DFT results

| Formula | Functional | Remark | Static dielectric constant |
|---|---|---|---|
| amorphous Hf50Nb37Ta13 oxide | r2SCAN | a learned potential made the glass | 18.4 |
| a-Ge₀.₃₇Te₀.₂₆Se₀.₃₇ | r2SCAN | a learned potential made the glass | 15.3 |
| a-Ta₀.₄Zr₀.₄Ti₀.₂O₂.₂ | r2SCAN | a learned potential made the glass | 22.6 |
| a-B₀.₆₅N₀.₃₅ (2.482 g/cm3) | r2SCAN | a learned potential made the glass | 9.00 |
| a-SiCaMgAlOxNy (Si:Ca:Mg:Al = 74:14:7:5, O:N = 26:74) | r2SCAN | a learned potential made the glass | 9.67 |
| amorphous Si55Al28Y17 oxynitride with 50% N | r2SCAN | a learned potential made the glass | 10.1 |
| a-Si₀.₇₃P₀.₂B₀.₀₇O₂.₀₆₅ | r2SCAN | a learned potential made the glass | 4.04 |
| a-Ge₀.₃₄Te₀.₄₄Se₀.₂₂ | r2SCAN | a learned potential made the glass | 18.1 |
| a-In₀.₁₂Ge₀.₁₁Sb₀.₁₁Se₀.₆₆ | r2SCAN | a learned potential made the glass | 15.7 |
| a-SiYLaOxNy (Si:Y:La = 69:17:14, O:N = 55:45) | r2SCAN | a learned potential made the glass | 11.9 |
| a-Ge₀.₃Nb₀.₂₆Ta₀.₂₄Hf₀.₂O₂.₂₅ | r2SCAN | a learned potential made the glass | 13.8 |
| a-SiBMgOxNy (Si:B:Mg = 64:28:8, O:N = 74:26) | r2SCAN | a learned potential made the glass | 5.15 |
| a-Ti₀.₆₂La₀.₃Ge₀.₀₈O₁.₈₅ | r2SCAN | a learned potential made the glass | 23.5 |
| a-Hf₀.₃₇Ta₀.₃₄Zr₀.₂₉O₂.₁₇ | r2SCAN | a learned potential made the glass | 19.5 |
| amorphous Zn60Ga23Hf17 oxide | r2SCAN | a learned potential made the glass | 13.7 |
| a-Si₀.₅₆La₀.₃₆Al₀.₀₈O₁.₇₈ | r2SCAN | a learned potential made the glass | 11.4 |
| a-Zn₀.₃₉Si₀.₃W₀.₂In₀.₁₁O₁.₇₅₅ | r2SCAN | a learned potential made the glass | 8.55 |
| a-Ag₀.₀₆Sb₀.₃₆Se₀.₃₇S₀.₂₁ | r2SCAN | a learned potential made the glass | 26.4 |
| amorphous Si61Y39 oxynitride with 30% N | r2SCAN | a learned potential made the glass | 11.2 |
| amorphous Si56Zr23B21 oxynitride with 40% N | r2SCAN | a learned potential made the glass | 8.98 |
| amorphous Si92Ti8 oxide | r2SCAN | a learned potential made the glass | 4.12 |
| amorphous Zn55In45 oxide | r2SCAN | a learned potential made the glass | 14.2 |
| a-Ge₀.₁₅Si₀.₂₂Te₀.₅Se₀.₁₃ | r2SCAN | a learned potential made the glass | 13.5 |
| a-SiMgOxNy (Si:Mg = 85:15, O:N = 50:50) | r2SCAN | a learned potential made the glass | 7.01 |
| a-Si₀.₃₆Te₀.₆₄ | r2SCAN | a learned potential made the glass | 9.70 |
| a-Zn₀.₅Si₀.₂W₀.₂Mg₀.₁O₁.₆ | r2SCAN | a learned potential made the glass | 10.6 |
| a-Ge₀.₄₆Si₀.₁₅Te₀.₀₅Se₀.₃₄ | r2SCAN | a learned potential made the glass | 15.8 |
| a-Zn₀.₅Ge₀.₂₈W₀.₁₇Al₀.₀₅O₁.₆₄₅ | r2SCAN | a learned potential made the glass | 10.6 |
| amorphous Si54Al26La20 oxynitride with 54% N | r2SCAN | a learned potential made the glass | 12.0 |
| amorphous Ge15P15Se35Te35 | r2SCAN | a learned potential made the glass | 14.5 |
| a-La₀.₇₈Hf₀.₁₄Zr₀.₀₈O₁.₆₁ | r2SCAN | a learned potential made the glass | 26.3 |
| a-HfAlSiOxNy (Hf:Al:Si = 56:24:20, O:N = 50:50) | r2SCAN | a learned potential made the glass | 16.5 |